[PBEsol] α-PbO₂-type TiO₂ supercell (16 formula units) containing 1 In_Ti and 1 F_O substitutional defects, lowest-energy configuration found, zero stress (remark: the same calculation in r2SCAN+rVV10 missed its lab check; these methods wrongly put other TiO2 phases below rutile; the α-PbO2-type cell's phonons weren't tested): ΔE_tot w.r.t. the rutile-type phase = -17.9 meV per formula unit